First-principles data

When a (2-1-12) slab of ordered TaGe1.5Si0.5 (P3_112, #151) is calculated with r2SCAN meta-GGA, the γ_surf is 1.6 J/m².
When a (10-11) slab of ordered GaSn0.5Ge0.5Te (R3m, #160) is calculated with r2SCAN+rVV10, the γ_surf is 0.6 J/m².
When a (010) slab of BaSnSeS (P2_1/c, #14) is calculated with r2SCAN+rVV10, the γ_surf is 0.3 J/m².
We ran r2SCAN meta-GGA on a (1-11) slab of Gd16Si8O37 (P1, #1) and found that its γ_surf is 1.1 J/m².
When a (201) slab of Gd2Ge2O7 (P4_12_12, #92) is calculated with r2SCAN meta-GGA, the γ_surf is 1.4 J/m².
When the (001) surface of Lu2HgSe2S2 (C2/m) is calculated with r2SCAN+rVV10, the γ_surf is 0.1 J/m².
When a (221) slab of Y3InSe6 (Cmc2_1, #36) is calculated with r2SCAN+rVV10, the γ_surf is 0.6 J/m².
We ran r2SCAN meta-GGA on a (010) slab of Cs8W3TeO16 (Pm, #6) and found that its γ_surf is 0.2 J/m².